Calculated properties

Crystal	Space group	System	Theory	Remark	Result	experiment
monoclinic ScNb2O6	P21/c	-	DFT-r2SCAN	-	formation energy from the elements -3.14 eV/atom	-
orthorhombic ScMnGe	Pnma	(0 0 1)-oriented surface	DFT-r2SCAN	-	specific surface energy 1.70 J/m²	-
cubic BiRhSe	P213	-	r2SCAN+rVV10	-	mass per unit volume 10.32 g/cm^3; ΔE vs. competing phases -110 meV/atom; cohesive energy of the solid 4.19 eV/atom	density 10.47 g/cm³ (pyrite type, 298 K, ordered, X-ray density)
Ga2GeTe2	P3m1	-	r2SCAN+D4	-	formation energy from the elements -0.34 eV/atom	-
orthorhombic UCu5Al7	Imm2	-	DFT-r2SCAN	-	transport spin polarisation Pt (negative for minority spin) 0.00 %; smallest unscreened plasma frequency for any polarisation direction 2.88 eV; intraband plasma frequency maximised over crystal directions 3.82 eV; ρλ product 21.4 10⁻¹⁶ Ω m²; product of bulk resistivity and mean free path along the most favourable axis 16.4 10⁻¹⁶ Ω m²; resistivity scaling figure of merit ρ0 × λ (worst axis) 27.9 10⁻¹⁶ Ω m²	-
rhombohedral Sb2TeSe2	R-3m	orbitals: Sb Se Te	r2SCAN+D4	-	monolayer VBM Te(p) fraction 23 %; monolayer CBM Sb(s) fraction 0.00 %; Sb p-projected share of the lowest unoccupied states of the isolated monolayer 73 %; monolayer CBM Se(s) fraction 8 %; Se p-projected share of the lowest unoccupied states of the isolated monolayer 1 %; monolayer CBM Te(s) fraction 14 %	-
rhombohedral Zr2IrAl3	R-3m	(10-14)-oriented surface	DFT-r2SCAN	-	specific surface energy 2.08 J/m²	-
Na2WO4	Fd-3m	neutral W vacancy, W-rich	DFT-r2SCAN	-	energy of formation 13.83 eV	-
monoclinic As4Te4	P21/c	-	r2SCAN+rVV10	-	mass per unit volume 5.55 g/cm^3; ΔE vs. competing phases 57 meV/atom; cohesive energy of the solid 2.73 eV/atom	-
Ag9Si2O8(NO3)	P1	-	TASK	-	computed energy difference ΔEg between the smallest direct and fundamental band gaps in TASK 0.11 eV	-
triclinic Zr15RuO32	P1	-	DFT-r2SCAN	-	formation energy from the elements -3.53 eV/atom	-
orthorhombic Co2As2O5	Pccn	-	r2SCAN+U	the magnetic order is undecided	largest atom-resolved magnetic moment 2.60 μB; Js 0.00 T; FM stabilisation energy against the most favourable competing order -1 meV per magnetic atom	-
Th2Mg3Cd	P63/mmc	(10-13) surface	r2SCAN+rVV10	-	specific surface energy 1.21 J/m²	-
orthorhombic Cs2MgBr4	Pnma	-	a fit to the RPA's screening (on r2SCAN's bands)	-	range-separation parameter μ 1.17 Å⁻¹	-
TlCu2Te3	Cc	(111) surface	r2SCAN+rVV10	-	specific surface energy 0.52 J/m²	-
hexagonal Sc3SbN2	P63/mmc	(10-10)-oriented surface	r2SCAN+rVV10	-	workfunction 3.19 eV	-
rhombohedral Ni4Ga3Si	R3	Va_{Ni}^0 center, Ni-rich	DFT-r2SCAN	-	energy of formation 1.08 eV	-
monoclinic Pd4AuB	C2/c	(2 2 -1)-oriented surface	DFT-r2SCAN	-	specific surface energy 1.43 J/m²	-
hexagonal Zr4SiC3	P63/mmc	-	DFT-r2SCAN	-	net magnetization 0.00 μB per atom	-
monoclinic Zr8N7	C2/m	-	DFT-r2SCAN	-	bulk modulus K 237 GPa	-
orthorhombic Mg2AgAl	Cmcm	(1 0 0)-oriented surface	DFT-r2SCAN	-	specific surface energy 0.88 J/m²	-
triclinic Sr16CrSi7O32	P1	(1 1 1)-oriented surface	DFT-r2SCAN	-	specific surface energy 0.93 J/m²	-
normal spinel MgAl2O4	-	Al_{i} center	a hydrogen-like model (on r2SCAN's band mass)	a hydrogen-like estimate	DD-RSH-CAM donor transition level below the conduction band minimum 0.09 eV	-
tetragonal HfAl2Ge	I-4m2	-	DFT-r2SCAN	-	computed Eg 0.00 eV	-